Calculated properties

HSE06 on r²SCAN geometries gives a Ga atom (bonded to 5 O at 1.83 to 2.14 Å) in a-Ga-Zn-O (cation ratio Ga:Zn = 5:1) (quenched sample no. 7, free of defects) (remark: such values missed their lab check; a learned potential made the glass) a ⁷¹Ga quadrupolar coupling constant C_Q of -18.2 MHz.

DFT (r2SCAN) gives a Ga atom (bonded to 5 O; to 4 O without the defect; 2.66 Å from the defect) at interstitial H (charge +1; as a hydroxyl; nearest metals Ga at 2.3 Å, In at 2.6 Å, In at 2.6 Å, Ga at 2.7 Å and Ga at 2.7 Å) in amorphous In-Ga oxide (In:Ga = 1:2) (remark: such values missed their lab check; a learned potential made the glass) a ⁷¹Ga quadrupolar coupling constant C_Q of 15.0 MHz and an EFG asymmetry parameter η of 0.64.

HSE06 on r²SCAN geometries gives a Ga atom (bonded to 4 O; 4.00 Å from the defect) at an O vacancy holding two H (charge 0; as two H on metals; the missing O was bonded to 2 Ga and 2 Zn; nearest metals Ga at 2.2 Å, Ga at 2.4 Å, Zn at 2.5 Å, Zn at 2.6 Å and Ga at 3.6 Å) in a-Ga-Zn-O (cation ratio Ga:Zn = 2:1) (remark: such values missed their lab check; a learned potential made the glass; the sign means little, as η is near 1) a ⁷¹Ga quadrupolar coupling constant C_Q of 11.7 MHz.